Compound  Space group  System  Method  Remark  Result
D03 Mn₃Si  -  +1% (001) biaxial strain  PBEsol  doubtful  magnetic moment 0.27 Bohr magnetons per atom
ZnAuSb  P63mc  -3% biaxial strain in the (0001) plane  PBEsol  -  a 4.183 Å; c lattice constant 8.248 Å; density 10.21 g cm⁻³; mean NN distance 2.676 Å; minimum first-shell coordination distance d_min of Zn 2.630 Å; maximum first-shell Zn–neighbour separation r_max 2.630 Å